DFT results

We ran DFT-PBEsol on diffusion of the interstitial H along the (11-22) twin boundary in WC-type TaN (remark: not checked against measurements) and found that its segregation energy from the same defect in bulk TaN (negative if bound) is -1.49 eV.